| crystal | case | theory | remark | result |
|---|---|---|---|---|
| (101) surface of α-cristobalite SiO2 with 4.9 Q³ silanols per nm² | reaction O-SiH2(NEt2)* + NH2 → O-SiH2(NEtCHMe)* + NH3 (hydrogen abstraction by a radical; following O-H* + SiH2(NEt2)2 → O-SiH2(NEt2)* + HNEt2; the grafted Si is bonded to one O of the surface), cell area 1.63 nm² | transition-state theory on HSE06-D3(BJ)//r²SCAN+rVV10 with a ωB97M-V cluster correction | not checked against measurements; depends by tenths of an eV on whether the radical is hydrogen-bonded; depends on whether the radical takes a hydrogen bond | log_10 r for barrier crossing from the gas phase (r in s⁻¹ per unoccupied site, p = 1 Torr, T = 100 °C) 0.8; log_10 r for barrier crossing from the gas phase (r in s⁻¹ per unoccupied site, p = 1 Torr, T = 200 °C) 1.4; log_10 r for barrier crossing from the gas phase (r in s⁻¹ per unoccupied site, p = 1 Torr, T = 300 °C) 1.9; log_10 r for barrier crossing from the gas phase (r in s⁻¹ per unoccupied site, p = 1 Torr, T = 400 °C) 2.2 |
| Si(111) capped by a monolayer of F, one on each topmost Si | etch step F2(g) → F (on a further Si) + F (on its neighbour Si and a further Si), with the surface's Si-Si parted (the first reaction of F2 near the Si-Si back bond of (*Si)2SiF2; once the site has reacted with 1 F2), 1.15 nm² supercell | transition-state theory on r²SCAN+rVV10 | this method missed its lab check on barriers; a lower path may exist; an adsorbed atom starts beneath the surface; another bond may react more easily | log10 of the pseudo-first-order rate constant in s⁻¹ per free site, from the gas at 1 Torr and 25 °C 2.3; log10 of the pseudo-first-order rate constant in s⁻¹ per free site, from the gas at 1 Torr and 250 °C 2.8; log10 of the pseudo-first-order rate constant in s⁻¹ per free site, from the gas at 1 Torr and 600 °C 3.3; log10 of the unimolecular rate constant in s⁻¹ at 25 °C, adsorbed state to transition state 9.7 |